Compound  Symmetry  Functional  Distance from the holes' edge to the other spin's [eV]
Ga2 Ge1 S1  I$\bar{4}$2d, tetragonal  a calculation of effective masses (r²SCAN on HSE06's structure, without spin-orbit coupling)  0.00